First-principles data

When tetragonal scandium gallium aluminum nitride ScGaAl₂N₄ in P-42m, #111 (+1% (001) biaxial strain) is calculated with DFT-LDA, the computed band gap is 2.94 eV.
When Sc2H2O2SeS in Pm is calculated with DFT (PBEsol), the computed band gap is 1.49 eV.
We ran r2SCAN+SOC on orthorhombic platinum germanide PtGe₂ in Pnnm, #58 (+2% (001) biaxial strain) and found that its density of states within about 0.2 eV of the Fermi level is 0.349 states/eV per atom.
When tetragonal MgLiCuSnS₄ in I-4, #82 (+1% (001) biaxial strain) is calculated with DFT (PBEsol), the volume is 21.1 Å³ per atom.